Calculations on CsTl3Cd2Ti2O8 [P-4] with hybrid DFT (HSE06) (remark: doubtful: the cell and its end members may not have kept one structure) yield a ΔE_mix vs. I-4 Cs2CdTiO4 and I-4 Tl2CdTiO4 of 3.613 meV per atom.